- LuCl3, atomically thin sheet: PW91 VBM depth below vacuum 8.11 eV
- WSTe, atomically thin sheet, biaxial strain ε∥ = +1%: PBE (remark: doubtful) VBM depth below vacuum 4.24 eV
- Ge2AsP, atomically thin sheet: LDA (remark: doubtful) VBM depth below vacuum 5.55 eV
- BiInBr6, atomically thin sheet: HSE06 VBM depth below vacuum 7.73 eV
- Sn4SSe7, atomically thin sheet: r2SCAN (remark: doubtful) VBM depth below vacuum 6.40 eV
- BiSb3Se6, atomically thin sheet: PBE0@PBE VBM depth below vacuum 6.22 eV
- Cr4S3OBr4, sheet, +0.5% biaxial strain in its plane: PBEsol (remark: doubtful) VBM depth below vacuum 5.58 eV
- In3Al2GaSe4Te2, atomically thin sheet: PBEsol VBM depth below vacuum 5.52 eV
- BiAsSeTe2, sheet: PBE0@PBE VBM depth below vacuum 5.60 eV
- MgSnS2, atomically thin sheet: HSE06 (remark: doubtful) VBM depth below vacuum 6.69 eV
- MoSe2, atomically thin sheet, in the unit cell of MoS2: HSE06@PBE VBM depth below vacuum 5.27 eV
- MoO2Br2, atomically thin sheet, biaxial strain ε∥ = +1%: PBEsol VBM depth below vacuum 7.01 eV
- HfZrS2Se2, atomically thin sheet, biaxial strain ε∥ = +1%: PBE (remark: doubtful) VBM depth below vacuum 5.94 eV
- GeBiSbTe4, atomically thin sheet, biaxial strain ε∥ = -2%: WC (remark: doubtful) VBM depth below vacuum 4.49 eV
- CoBrCl, atomically thin sheet: PBE+U VBM depth below vacuum 6.48 eV
- W2SSe3, sheet, +2% uniaxial strain in its plane, at right angles to a shortest lattice vector: SCAN (remark: doubtful) VBM depth below vacuum 5.33 eV
- InGaSe2, sheet: PBEsol+D3 (remark: doubtful) VBM depth below vacuum 5.87 eV
- SnPtS2Se2, atomically thin sheet, biaxial strain ε∥ = +2.4%: rSCAN VBM depth below vacuum 6.05 eV
- Al2SeS, sheet: PBEsol (remark: doubtful) VBM depth below vacuum 6.03 eV
- WMoS4, atomically thin sheet: PBE VBM depth below vacuum 5.81 eV
- Mo2SSe3, sheet, +2.25% biaxial strain in its plane: r2SCAN (remark: doubtful) VBM depth below vacuum 5.47 eV
- WSeS, atomically thin sheet, uniaxial ε = +0.75% along the shortest lattice translation: HSE06@PBE (remark: doubtful) VBM depth below vacuum 5.42 eV
- GaI3, atomically thin sheet, in the unit cell of InI3: HSE06+D3(BJ) VBM depth below vacuum 7.16 eV
- GaS, atomically thin sheet: HSE06@PBE VBM depth below vacuum 6.45 eV
- InSbTe3, sheet: PBEsol (remark: doubtful) VBM depth below vacuum 5.22 eV
- Y2Se3, atomically thin sheet, in the unit cell of Bi2Se3: MS2 VBM depth below vacuum 6.93 eV
- BiSbTe3, atomically thin sheet: PBE+D3 VBM depth below vacuum 4.40 eV
- AlCl3, sheet, -2% biaxial strain in its plane: PBEsol VBM depth below vacuum 7.74 eV
- Ga2SeS, sheet, +4.5% biaxial strain in its plane: MS2 (remark: doubtful) VBM depth below vacuum 5.97 eV
- NiBr2, atomically thin sheet, uniaxial ΔL/L0 = -2% along the in-plane direction orthogonal to a shortest lattice vector: PBE VBM depth below vacuum 5.75 eV
- SnPtSe4, sheet: AM05 VBM depth below vacuum 5.35 eV
- Sn2NBr, atomically thin sheet: HSE06@PBE VBM depth below vacuum 5.67 eV